* SiOCH, modeled as methylated amorphous SiO₂ with 2.8 Si-CH₃ and 1.4 OH per nm², reaction [C2H3O2]* + Ta(NMe2)5 → NMe2* + [C2H3O2]Ta(NMe2)4 (Ta(NMe2)5 = pentakis(dimethylamido)tantalum) at a full inhibitor layer of acetic acid (bound by AcOH + OH* → C2H3O2* + H2O; 0.7 per nm²), lateral cell area 1.45 nm², under 10 Pa of gas: transition-state theory on ωB97M-V//r²SCAN+rVV10 (remark: not checked against measurements; one patch of a glass that a learned potential made; the slab may have a lower form; with estimated vibrations) log10 of the net rate per site in s⁻¹, ignoring competing reactions (150 °C) -17.0, log10 of the net rate per site in s⁻¹, ignoring competing reactions (250 °C) -14.2, log10 of the net rate per site in s⁻¹, ignoring competing reactions (350 °C) -12.2
* AlN(0001), with NH2 on three in four of the top Al atoms and NH3 on the rest, reaction N-H* + MoO2(acac)2 → N-MoO2(acac)* + Hacac (MoO2(acac)2 = bis(acetylacetonato)dioxomolybdenum), 1.00 nm² cell, gas at 10 Pa: transition-state theory on ωB97M-V//r²SCAN+rVV10 (remark: r2SCAN+rVV10 missed its lab check on sticking probabilities; a higher saddle may lie on the way; an unconfirmed saddle; an upper limit; crowded by its periodic images; from a constrained structure, not a true saddle; other bonds change too; the polar slab has an unscreened field) log10 of the net rate per site in s⁻¹, ignoring competing reactions (150 °C) -13.8, log10 of the net rate per site in s⁻¹, ignoring competing reactions (250 °C) -11.8, log10 of the net rate per site in s⁻¹, ignoring competing reactions (350 °C) -10.5, log10 of the net rate per site in s⁻¹, ignoring competing reactions (450 °C) -9.5
* amorphous Si₃N₄ with 4.3×10¹⁴ cm⁻² NH₂ and 4.3×10¹⁴ cm⁻² NH, reaction [CHO2]* + Mo(CO)6 → [CHO2]Mo(CO)5* + CO at a full inhibitor layer of HCOOH (bound by HCOOH + NH2* → CHO2* + NH3; 4.3 per nm²), lateral cell area 1.16 nm², under 10 Pa of gas: transition-state theory on rev-vdW-DF2//r²SCAN+rVV10 (remark: not checked against measurements; an unconfirmed saddle; its edge-sharing tetrahedra may be unusually reactive; one patch of a glass that a learned potential made; the separated products may be too high; the slab has a lower form; with estimated vibrations) log10 of the net rate per site in s⁻¹, ignoring competing reactions (150 °C) -11.1, log10 of the net rate per site in s⁻¹, ignoring competing reactions (250 °C) -8.9, log10 of the net rate per site in s⁻¹, ignoring competing reactions (350 °C) -7.4
* amorphous Al₂O₃ with 7.2 OH per 100 Å² of surface, reaction C3H9Si* + H2 → C3H10Si + H* at a full inhibitor layer of (dimethylamino)trimethylsilane (bound by SiMe3(NMe2) + H* → SiC3H9* + C2H7N; 2.7 per nm²), lateral cell area 1.11 nm², under 10 Pa of gas: transition-state theory on ωB97M-V//r²SCAN+rVV10 (remark: r2SCAN+rVV10 missed its lab check on layers' densities and losses; one patch of a glass that a learned potential made; the slab has a lower form; with estimated vibrations) log10 of the net rate per site in s⁻¹, ignoring competing reactions (150 °C) -26.0, log10 of the net rate per site in s⁻¹, ignoring competing reactions (250 °C) -20.5, log10 of the net rate per site in s⁻¹, ignoring competing reactions (350 °C) -16.8, log10 of the net rate per site in s⁻¹, ignoring competing reactions (450 °C) -14.1
* clean C54-TiSi₂(001), reaction Hf(NMe2)4 → Hf(NMe2)3* + NMe2* (Hf(NMe2)4 = tetrakis(dimethylamido)hafnium) at a full inhibitor layer of acetylacetone (enol) (bound by Hacac → C5H7O2* + H*; 2.6 per nm²), lateral cell area 1.57 nm², under 10 Pa of gas: transition-state theory on r²SCAN+rVV10 (remark: not checked against measurements; no saddle was found; the product can fall back, so it assumes a further step that takes 1 s; the products lie above the transition state; the slab has a lower form; with estimated vibrations) log10 of the net rate per site in s⁻¹, ignoring competing reactions (150 °C) -46.9, log10 of the net rate per site in s⁻¹, ignoring competing reactions (250 °C) -41.5, log10 of the net rate per site in s⁻¹, ignoring competing reactions (350 °C) -37.9
* clean Cu(111), reaction [C5HF6O2]* + HfCl4 → Cl* + [C5HF6O2]HfCl3* at a full inhibitor layer of hexafluoroacetylacetone (enol) (bound by Hhfac → C5HO2F6* + ½ H2; 2.7 per nm²), lateral cell area 1.48 nm², under 10 Pa of gas: transition-state theory on rev-vdW-DF2//r²SCAN+rVV10 (remark: not checked against measurements; a higher saddle may lie on the way; a product has no bond to the surface, and might desorb; from a constrained structure, not a true saddle; the top may be a constrained point on the way into the layer; with estimated vibrations) log10 of the net rate per site in s⁻¹, ignoring competing reactions (150 °C) -4.6, log10 of the net rate per site in s⁻¹, ignoring competing reactions (250 °C) -3.6, log10 of the net rate per site in s⁻¹, ignoring competing reactions (350 °C) -2.8
* amorphous HfO₂ with 6.7 OH per 100 Å² of surface, reaction O-[C4H12NSi]* + HfCp(OMe)3 → O-Hf(C5H5)(OMe)2* + [C4H12NSi]OMe (HfCp(OMe)3 = (cyclopentadienyl)trimethoxohafnium) at a full inhibitor layer of bis(dimethylamino)dimethylsilane (bound by SiMe2(NMe2)2 + H* → SiC4H12N* + C2H7N; 1.7 per nm²), less one molecule per cell,, lateral cell area 1.19 nm², under 10 Pa of gas: transition-state theory on r²SCAN+rVV10 (remark: not checked against measurements; one patch of a glass that a learned potential made; with estimated vibrations) log10 of the net rate per site in s⁻¹, ignoring competing reactions (150 °C) -10.2, log10 of the net rate per site in s⁻¹, ignoring competing reactions (250 °C) -6.7, log10 of the net rate per site in s⁻¹, ignoring competing reactions (350 °C) -6.7
* bare TiN(100), reaction Ru(EtCp)(dmpd) → Ru(dmpd)* + EtCp* (Ru(EtCp)(dmpd) = (2,4-dimethylpentadienyl)(ethylcyclopentadienyl)ruthenium) at a full inhibitor layer of acetic acid (bound by AcOH → C2H3O2* + ½ H2; 5.6 per nm²), 1.78 nm² cell, gas at 10 Pa: transition-state theory on rev-vdW-DF2//r²SCAN+rVV10 (remark: not checked against measurements; a surface atom is drawn up, over an unknown barrier; from a constrained structure, not a true saddle; its electronic state is in doubt; the final products' energy is unknown; with estimated vibrations) log10 of the net rate per site in s⁻¹, ignoring competing reactions (150 °C) -78.0, log10 of the net rate per site in s⁻¹, ignoring competing reactions (250 °C) -63.3, log10 of the net rate per site in s⁻¹, ignoring competing reactions (350 °C) -53.3
* amorphous MoO3 with 4.1 OH per nm² (a model of molybdenum's native oxide), reaction HfCpCl3 → Hf(C5H5)Cl2* + Cl* (HfCpCl3 = trichloro(cyclopentadienyl)hafnium), 1.46 nm² cell, gas at 10 Pa: transition-state theory on HSE06-D3(BJ)//r²SCAN+rVV10 (remark: r2SCAN+rVV10 missed its lab check on sticking probabilities; from a constrained structure, not a true saddle; one patch of a glass that a learned potential made; the product can fall back, so it assumes a further step that takes 1 s; with estimated vibrations) log10 of the net rate per site in s⁻¹, ignoring competing reactions (150 °C) -3.6, log10 of the net rate per site in s⁻¹, ignoring competing reactions (250 °C) -5.8, log10 of the net rate per site in s⁻¹, ignoring competing reactions (350 °C) -7.3, log10 of the net rate per site in s⁻¹, ignoring competing reactions (450 °C) -8.3
* Cu₂O(100) with 5.6 bridging OH per 100 Å² (model for the native oxide on copper), reaction BuSH → SBu* + H* (by S-H scission; BuSH = butanethiol), lateral cell area 1.43 nm², under 10 Pa of gas: transition-state theory on r²SCAN+rVV10 (remark: this method missed its lab check on sticking probabilities; the product can fall back, so it assumes a further step that takes 1 s; with estimated vibrations) log10 of the net rate per site in s⁻¹, ignoring competing reactions (150 °C) 1.8, log10 of the net rate per site in s⁻¹, ignoring competing reactions (250 °C) 1.3, log10 of the net rate per site in s⁻¹, ignoring competing reactions (350 °C) 0.4, log10 of the net rate per site in s⁻¹, ignoring competing reactions (450 °C) -1.4
* bare Ru(0001), reaction Hf(NMe2)4 → C8H23HfN4* + H* (by C-H scission; Hf(NMe2)4 = tetrakis(dimethylamido)hafnium) at a full inhibitor layer of pyridine (bound by pyridine → pyridine*; 2.5 per nm²), 1.57 nm² cell, gas at 10 Pa: transition-state theory on r²SCAN+rVV10 (remark: not checked against measurements; an unconfirmed saddle; assumes that the H is carried off; the inhibitors move aside, over an unknown barrier; with estimated vibrations) log10 of the net rate per site in s⁻¹, ignoring competing reactions (150 °C) -6.6, log10 of the net rate per site in s⁻¹, ignoring competing reactions (250 °C) -6.6, log10 of the net rate per site in s⁻¹, ignoring competing reactions (350 °C) -6.6
* clean W(110), reaction [C4H12NSi]* + Ta(NMe2)5 → NMe2* + [C4H12NSi]Ta(NMe2)4* (Ta(NMe2)5 = pentakis(dimethylamido)tantalum) at a full inhibitor layer of bis(dimethylamino)dimethylsilane (bound by SiMe2(NMe2)2 → SiC4H12N* + C2H6N*; 1.3 per nm²), lateral cell area 1.48 nm², under 10 Pa of gas: transition-state theory on rev-vdW-DF2//r²SCAN+rVV10 (remark: not checked against measurements; from a constrained structure, not a true saddle; the final products' energy is unknown; with estimated vibrations) log10 of the net rate per site in s⁻¹, ignoring competing reactions (150 °C) -52.3, log10 of the net rate per site in s⁻¹, ignoring competing reactions (250 °C) -43.5, log10 of the net rate per site in s⁻¹, ignoring competing reactions (350 °C) -37.5